HSE06 run on Nb4VC5 (space group C2/m), Si_C center (next to 4 Nb and 2 V), 1 in 15 finished: energy of substitution = 2.09 eV
r2SCAN+rVV10 run on U2Co2In (space group P4/mbm), Zr_U center, 1 in 12 finished: energy of substitution = -1.30 eV
LDA run on Ti2SbS (space group R3m), Ge_Sb center, 1 in 16 (remark: doubtful: it includes the strain energy of another functional's geometry) finished: energy of substitution = 0.05 eV
LDA run on YZrN2 (space group P4/mmm), Ti substituting for Y, 1 in 8 (remark: doubtful: it includes the strain energy of another functional's geometry) finished: energy of substitution = 0.30 eV
PBEsol run on Ge7S3Se2Te2 (space group P1), I_Te center (site 2 of 2), 1 in 4 finished: energy of substitution = 0.48 eV
HSE06 run on ordered In0.5Al0.5Se (space group I4/mcm), Te_Se center, 1 in 16 (remark: doubtful: it includes the strain energy of another functional's geometry) finished: energy of substitution = 0.77 eV
TM run on YPt6Ga (space group P4/mmm), Sn substituting for Ga, 1 in 4 (remark: doubtful: it includes the strain energy of another functional's geometry) finished: energy of substitution = 0.01 eV
PET-OMat-S (machine-learned potential) run on IrCuAl2 (space group Cmme), Pb substituting for Ir, 1 in 8 finished: energy of substitution = 5.80 eV
r2SCAN run on Ti2Si3 (space group Fmmm), Sc substituting for Ti (11-fold site), 1 in 12 finished: energy of substitution = -0.25 eV
MACE-MPA-0 (machine-learned potential) run on Ca2Mg3Ag (space group P63/mmc), Pb substituting for Ag, 1 in 6 finished: energy of substitution = -0.36 eV
PBEsol run on ordered Sn0.5Ge0.5 (space group R3m), Al_Sn center (site 1 of 4), 1 in 16 finished: energy of substitution = 0.13 eV
r2SCAN run on ScRhIn5 (space group P4/mmm), Y substituting for Sc, 1 in 4 finished: energy of substitution = -0.53 eV
PBEsol run on In4AlAsSb4 (space group P1), Ga substituting for In (site 4 of 4), 1 in 12 finished: energy of substitution = -0.09 eV
r2SCAN+D3(BJ) run on ordered ReS0.5Se1.5 (space group P-1), Sb_Se center (site 2 of 3), 1 in 18 finished: energy of substitution = 1.92 eV
r2SCAN+rVV10 run on TaSi2 (space group P3212), Lu_Ta center, 1 in 9 finished: energy of substitution = 0.70 eV
r2SCAN+rVV10 run on Au6Sn2Bi (space group C2/c), Sb_Bi center, 1 in 4 finished: energy of substitution = 0.09 eV